formula; symmetry; case; functional; remark; result
Ta2WV3C6; P-1; Cr substituting for V (site 2 of 2), 1 in 6; DFT (LDA); -; "density of states within about 0.4 eV of the Fermi energy 0.488 states/eV per atom; spin polarization around the Fermi energy 1.65 %; total spin magnetic moment of the cell 0.479 μB; highest spin magnetic moment among all atomic sites 0.574 μB"
RbHS(11-20) slab; R3m; thickness t = 10.3 Å; PET-OMat-S (machine-learned potential); -; surface energy γ 0.2 J/m²
LaAgZn2; Fm-3m; neutral Zn vacancy, 32-atom cell, from the pure elements; DFT (LDA); doubtful: it includes the strain energy of another functional's geometry; formation energy 0.8 eV
CaScB4; P6/mmm; -; DFT (r2SCAN); -; density of states within about 0.4 eV of the Fermi energy 0.217 states/eV per atom